First-principles data

## ZnO, vacant Zn site, charge -1, spin 1/2, about Cs symmetry, nucleus: Zn with 4 O at 1.96 to 1.98 Å, 4.82 Å from the atom with the most spin, mean of 2 alike
HSE06 results
remark: the isotropic part lacks core polarization
⁶⁷Zn Fermi contact parameter a: -1.65 MHz
axial hyperfine parameter b(⁶⁷Zn) (where A∥ = a + 2b): 0.30 MHz

## ZnGaInO4 [P2/m], Os atom occupying a Ga lattice site, Ga and Zn ordered in rows, charge +2, spin 1/2, about Cs symmetry, nucleus: Zn with 4 O at 1.92 to 2.05 Å, 3.26 Å from the atom with the most spin, mean of 2 alike
DD-PBE0 on HSE06 geometries results
remark: the isotropic part lacks core polarization
⁶⁷Zn Fermi contact parameter a: 6.39 MHz
axial hyperfine parameter b(⁶⁷Zn) (where A∥ = a + 2b): 0.39 MHz